| Compound | Space group | System | Functional | Result |
|---|---|---|---|---|
| ZnRuGe4 | I4/mcm | 99Ru Mössbauer parameters | DFT (r2SCAN) | Ru isomer shift relative to Ru metal -0.46 mm/s; nuclear quadrupole coupling constant of ruthenium 0.03 mm/s |
| TlPd3K2 | R-3m | - | DFT (r2SCAN) | average Bader charge of K 0.71 e; average Bader charge of Pd -0.49 e; average Bader charge of Tl 0.04 e |